Si dangling bond (backed by two Si and one O) with added O near the interface of Al2O3 on Si(001), distance from interface 2 0.6 Å, within Si, underside (001) face adjoining Al$_{2}$O$_{3}$ / HSE06 (remark: one site in one model; the passivant also bonds to other atoms) / net spin moment, q = -1 0.00 μB / O–Si bond length, the shortest bond of the O atom, in charge state -1 1.615 Å / IAO charge of the O atom, charge state -1 -0.90 e